Computed values

We ran rev-vdW-DF2 on the reaction Ti(N(CH3)2)2Cl2* → Ti(CH3NCH2)(N(CH3)2)Cl2* + H* on Si-terminated C54-TiSi2(111) precovered with 8.8 Si per nm² (1.36 nm² cell) (remark: this method missed its lab check on clean surfaces' barriers; it binds differently on the clean surface) and found that its change in apparent activation energy relative to the clean surface, both measured from the gas phase is 0.61 eV.
When the reaction Rh(C2H4)2(acac)* → Rh(C2H4)(acac)* + C2H4* on Rh(211) precovered with 7.9 O per nm² (1.78 nm² cell, acac: acetylacetonate) is calculated with rev-vdW-DF2 (remark: this method missed its lab check on clean surfaces' barriers; the surface itself rearranges; DFT didn't follow the whole path; it binds differently on the clean surface), the change in apparent activation energy relative to the clean surface, both measured from the gas phase is 2.03 eV.
When the conversion of surface-bound HCOOH to surface-bound CHOH and one O adatom on Mo(110) with acac preadsorbed at an areal density of 2.3 nm⁻² (1.75 nm² cell, acac: acetylacetonate) is calculated with rev-vdW-DF2 (remark: this method missed its lab check on clean surfaces' barriers; the layer has a lower arrangement that the search missed; the clean surface's cell may differ in width), the change in apparent activation energy relative to the clean surface, both measured from the gas phase is 0.24 eV.
When the reaction Ir(C2H4)2(Cp)* → Ir(C2H4)(Cp)* + C2H4* on Ir(211) precovered with 4.4 CO per nm² (A = 1.82 nm²) is calculated with r2SCAN+rVV10//rev-vdW-DF2 (remark: the same calculation in rev-vdW-DF2 missed its lab check on clean surfaces' barriers; the barrier may be far too high, as the path may not begin at the reactant's lowest pose; the clean surface was searched harder than the layer; the clean surface's cell may differ in width; the clean surface's value is doubtful), the change in apparent activation energy relative to the clean surface, both measured from the gas phase is 2.03 eV.